crystal; symmetry; case; theory; lowest optical phonon at the zone centre (negative if imaginary) [cm⁻¹]
PtAsF; -; atomically thin sheet, +1.5% uniaxial strain in its plane, at right angles to a shortest lattice vector; PET-OMat-S (machine-learned potential); 154.7
Hf4NbN5; I4/mmm; -; PET-MAD-S 1.6 (machine-learned potential); 56.43